First-principles data

* clean (100) surface of TiN, MoO2Cl2 adsorbed on a full inhibitor layer of 1-octanethiol (bound by OctSH → C8H17S* + ½ H2; 5.6 per nm²), 1.78 nm² of surface per supercell: optB88-vdW//r2SCAN+rVV10 (remark: not checked against measurements; its electronic state is in doubt) energy of molecular adsorption, with negative values meaning bound -0.43 eV
* hydroxylated monoclinic ZrO2(-111) facet bearing 4.5 bridging OH groups per square nanometer, tricarbonyl(trimethylenemethane)ruthenium adsorbed on a full inhibitor layer of ethanol (bound by EtOH + OH* → C2H5O* + H2O; 4.5 per nm²), 1.33 nm² of surface per supercell: ωB97M-V//r2SCAN+rVV10 (remark: not checked against measurements) energy of molecular adsorption, with negative values meaning bound -0.61 eV
* pristine Ru(0001), tetrakis(dimethylamido)hafnium adsorbed on a full inhibitor layer of butylsilane (bound by SiH3(nBu) → SiC4H10* + H2; 6.3 per nm²), less one molecule per cell,, 1.57 nm² of surface per supercell: optB88-vdW//r2SCAN+rVV10 (remark: not checked against measurements; the reference layer relaxed to a lower form) energy of molecular adsorption, with negative values meaning bound -0.84 eV
* bare W(110), HfCl4 adsorbed on a full inhibitor layer of octylphosphonic acid (bound by OctPO3H2 → PC8H18O3* + ½ H2; 5.4 per nm²), 1.48 nm² cell: optB88-vdW//r2SCAN+rVV10 (remark: not checked against measurements) energy of molecular adsorption, with negative values meaning bound -0.65 eV
* OH-terminated wz-CoO(0001), 5.7 bridge-bonded OH per nm², a model for cobalt's native oxide, HfCl4 adsorbed on a full inhibitor layer of 3-hexyne (bound by hexyne + H* → C6H11*; 2.8 per nm²), less one molecule per cell,, 1.40 nm² of surface per supercell: optB88-vdW//r2SCAN+rVV10 (remark: not checked against measurements; includes a rearrangement of the surface; this method nearly closes the oxide's gap) energy of molecular adsorption, with negative values meaning bound -2.93 eV
* pristine Cu(111), (tert-butylimido)tris(dimethylamido)tantalum adsorbed, 1.48 nm² of surface per supercell: RPBE//r2SCAN+rVV10 (remark: not checked against measurements) energy of molecular adsorption, with negative values meaning bound 1.54 eV
* Si(100)-(2×1), with one H on each dimer atom, carrying the product of MoOCl4 → MoOCl3* + Cl* (opening one of the surface's Si-Si bonds), H2 adsorbed, 1.18 nm² of surface per supercell: rev-vdW-DF2//r2SCAN+rVV10 (remark: not checked against measurements; the precursor's own reaction is doubtful) energy of molecular adsorption, with negative values meaning bound -0.05 eV
* bare CoSi2(111), ending in a Si-Co-Si trilayer, tricarbonyl(trimethylenemethane)ruthenium adsorbed on a full inhibitor layer of aniline (bound by aniline → C6H6N* + H*; 3.6 per nm²), 1.10 nm² cell: optB88-vdW//r2SCAN+rVV10 (remark: not checked against measurements) energy of molecular adsorption, with negative values meaning bound -0.78 eV
* methylated amorphous SiO2 (a model of SiOCH), with 2.8 Si-CH3 and 1.4 OH per nm², carrying the product of O-H* + CoCp2 → O-Co(C5H5)* + CpH, H2 adsorbed, 1.45 nm² cell: HSE06-D3(BJ)//r2SCAN+rVV10 (remark: not checked against measurements; one patch of a glass that a learned potential made; the precursor's own reaction is doubtful; the slab may have a lower form) energy of molecular adsorption, with negative values meaning bound 0.18 eV
* bare tetragonal W2N(001), of the β-Mo2N type, HfCl4 adsorbed, 1.46 nm² cell: optB88-vdW//r2SCAN+rVV10 (remark: not checked against measurements; its electronic state is in doubt; the slab has a lower form) energy of molecular adsorption, with negative values meaning bound -3.96 eV
* pristine Ir(111), bis(ethylcyclopentadienyl)ruthenium adsorbed on a full inhibitor layer of (dimethylamino)trimethylsilane (bound by SiMe3(NMe2) → SiC5H14N* + ½ H2; 1.9 per nm²), 1.59 nm² of surface per supercell: r2SCAN+rVV10 (remark: not checked against measurements) energy of molecular adsorption, with negative values meaning bound -0.89 eV
* amorphous WO3 with an OH density of 4.1 nm⁻², as a model of native W oxide, MoO2Cl2 adsorbed on a full inhibitor layer of 3-hexyne (bound by hexyne + H* → C6H11*; 2.7 per nm²), less one molecule per cell,, 1.46 nm² of surface per supercell: HSE06-D3(BJ)//r2SCAN+rVV10 (remark: not checked against measurements; one patch of a glass that a learned potential made) energy of molecular adsorption, with negative values meaning bound -0.76 eV
* clean C54-TiSi2(001), H2 adsorbed on a full inhibitor layer of butanethiol (bound by BuSH → C4H9S* + H*; 5.1 per nm²), 1.57 nm² of surface per supercell: r2SCAN+rVV10 (remark: this method missed its lab check on layers' densities and losses; the slab has a lower form) energy of molecular adsorption, with negative values meaning bound -0.03 eV
* pristine Pt(111), bis(2,4-dimethylpentadienyl)ruthenium adsorbed, 1.07 nm² of surface per supercell: rev-vdW-DF2//r2SCAN+rVV10 (remark: this method missed its lab check on desorption; its electronic state is in doubt; the adsorbed molecule has a nearly broken bond) energy of molecular adsorption, with negative values meaning bound -2.30 eV
* a-Al2O3 (7.2 OH/nm²), bis(tert-butylimido)bis(dimethylamido)molybdenum adsorbed on a full inhibitor layer of acetic acid (bound by AcOH + OH* → C2H3O2* + H2O; 5.4 per nm²), 1.11 nm² of surface per supercell: ωB97M-V//r2SCAN+rVV10 (remark: not checked against measurements; crowded by its periodic images; one patch of a glass that a learned potential made; the reference layer relaxed to a lower form; the slab has a lower form) energy of molecular adsorption, with negative values meaning bound -0.96 eV
* amorphous Si3N4 with 4.3 NH2 and 4.3 NH per nm², bis(ethylcyclopentadienyl)ruthenium adsorbed on a full inhibitor layer of (3-aminopropyl)triethoxysilane (bound by APTES → SiC9H22NO3* + H*; 1.7 per nm²), 1.16 nm² cell: rev-vdW-DF2//r2SCAN+rVV10 (remark: not checked against measurements; one patch of a glass that a learned potential made; the reference layer relaxed to a lower form; the slab has a lower form) energy of molecular adsorption, with negative values meaning bound -0.78 eV
* a-HfO2 (6.7 OH/nm²), Ge2H6 adsorbed, 1.19 nm² of surface per supercell: rev-vdW-DF2//r2SCAN+rVV10 (remark: not checked against measurements; one patch of a glass that a learned potential made) energy of molecular adsorption, with negative values meaning bound -0.50 eV
* pristine Mo(110), MoO2Cl2 adsorbed on a full inhibitor layer of iodoethane (bound by EtI → C2H5* + I*; 2.6 per nm²), less one molecule per cell,, 1.54 nm² of surface per supercell: optB88-vdW//r2SCAN+rVV10 (remark: not checked against measurements; its electronic state is in doubt) energy of molecular adsorption, with negative values meaning bound -3.33 eV
* bare Co(0001), MoCl5 adsorbed on a full inhibitor layer of butylphosphonic acid (bound by BuPO3H2 → PC4H10O3* + ½ H2; 5.4 per nm²), 1.47 nm² cell: rev-vdW-DF2//r2SCAN+rVV10 (remark: not checked against measurements; the adsorbed precursor is ionized, so this holds only at about one per cell) energy of molecular adsorption, with negative values meaning bound -0.80 eV